Computed values

With DFT-r2SCAN, we obtain for PdPt2Ag12Au21 (space group P-1) a shear modulus of 30 GPa and a Young's modulus of 83 GPa.
With r2SCAN+rVV10, we obtain for Ag2In2SeS3 (space group C2) an energy of formation of -0.54 eV/atom.
With DFT-HSE06, we obtain for Y7CmSi8O28 (space group P1) a computed band gap of 6.41 eV.
With DFT-r2SCAN, we obtain for Zr₃Al₃C₅ (space group P6₃/mmc, no. 194) a density of 5.13 g/cm³, an energy above competing phases of -3 meV/atom, a cohesive energy of 6.68 eV/atom and a states at Fermi level of 0.08 per eV per atom. In the lab, it shows a density of 5.02 g/cm³ (ceramic).